Calculated properties

Compound	System	Functional	Remark	Result
thermal ALD of CuAl2 on Al/Cu-terminated θ-CuAl2(101) from Cu(P(CH3)3)(acac), then AlCl3, then H2	doses: 10 Pa for 2 s then 100 Pa for 10 s then 100 Pa for 10 s, with 5 s purges, acac: acetylacetonate	a mean-field microkinetic model on optB88-vdW//rev-vdW-DF2 (worse than guessing on published processes)	this model missed its lab check; growth from the precursor alone may be false; the precursor already loosens a ligand as it lands; the model has no sink for the precursor's carbon, so any that stays limits growth; saturation is unsure, as dense layers rebuild the surface; no growth of CuAl2; that may be false, as this functional puts deposition too far uphill	net Al growth per cycle (400 °C) 0.00 atoms/nm²; net Cu growth per cycle (400 °C) 0.00 atoms/nm²
thermal ALD of Ni2Al3 on Al-terminated Ni2Al3(10-11) from Ni(iPr-amd)2, then Al(CH3CH(CH2)CH3)3	doses: 10 Pa for 2 s then 100 Pa for 10 s, with 5 s purges, iPr-amd: N,N'-diisopropylacetamidinate	a mean-field microkinetic model on rev-vdW-DF2 (worse than guessing on published processes)	this model missed its lab check; the precursor already loosens a ligand as it lands; the model has no sink for the precursor's carbon, so any that stays limits growth; saturation is unsure, as dense layers rebuild the surface; the cycles deposit an excess of the co-reactant's metal, off the film's composition, with solid C favoured; the co-reactant alone keeps depositing its own metal; not yet steady	net Al growth per cycle (400 °C) 280 atoms/nm²; net Ni growth per cycle (400 °C) 0.43 atoms/nm²